Computed values

Calculations on Pt2TiSn [#225] with r²SCAN+rVV10 yield a magnetic moment of 0.0 μB/atom. Calculations on Ca2AcPtGe2 [#62] with r2SCAN yield a magnetic moment of 0.0 μB/atom. Calculations on GdMo2SbO9 [#15] with r2SCAN (remark: the magnetic order is undecided) yield a magnetic moment of 0.5 μB/atom. With PBE, we obtain for SrIr2Si2 [I4/mmm] a magnetic moment of 0.0 μB/atom. Calculations on lanthanum disilicide (LaSi2) [#191] with PBE yield a magnetic moment of 0.0 μB/atom. Calculations on GdNiAl4 [#63] with r2SCAN yield a magnetic moment of 0.0 μB/atom. With r²SCAN+rVV10, we obtain for RbYS2 [#164] a magnetic moment of 0.0 μB/atom. With r²SCAN+rVV10, we obtain for BaAl4 [I4/mmm] a magnetic moment of 0.0 μB/atom.